Task: estimate the rev-vdW-DF2 result for Ta2WSnS8 (space group Cm) (pressurized to 1 GPa) (remark: doubtful: this method may have relaxed the cell to another structure than the given one).
Answer: DOS within ~0.4 eV of E_F 0.366 states/eV per atom